Simulation summary

r2SCAN on HSE06 geometries gives a vacancy on the oxygen sublattice (VO) in alpha-Al2O3 (R-3c, #167) (charge -1, spin 1/2, about C1 symmetry, nucleus: Al with 3 O at 1.92 to 2.03 Å, 2.68 Å from the atom with the most spin) (remark: this charge is never the stable one; the isotropic part lacks core polarization) an isotropic component of the aluminum-27 hyperfine interaction of 11.6 MHz and a ²⁷Al anisotropic hyperfine constant b (A∥ = a + 2b) of 26.0 MHz. PBEsol on HSE06 geometries predicts that nitrogen-site carbon (CN) in AlN (charge 0, spin 1/2, about Cs symmetry, nucleus: Al with 3 N at 1.89 Å and 1 C at 1.93 Å, 1.93 Å from the atom with the most spin) (remark: the isotropic part lacks core polarization) has an isotropic component of the aluminum-27 hyperfine interaction of -18.5 MHz and a ²⁷Al anisotropic hyperfine constant b (A∥ = a + 2b) of 0.89 MHz.